With rev-vdW-DF2//r2SCAN+rVV10, we obtain for the reaction Hf(NMe2)4 → C8H23HfN4* + H* (by C-H scission; Hf(NMe2)4 = tetrakis(dimethylamido)hafnium) at a full inhibitor layer of hexafluoroacetylacetone (enol) (bound by Hhfac → C5HO2F6* + ½ H2; 2.7 per nm²) on bare Cu(111) (1.48 nm² cell) (remark: not checked against measurements; the inhibitors move aside, over an unknown barrier) a ΔETS (vs. separated reactants) of 0.59 eV, an activation barrier from the adsorbed state of 1.09 eV and an adsorbed-product state energy with respect to the isolated reactants of 0.06 eV.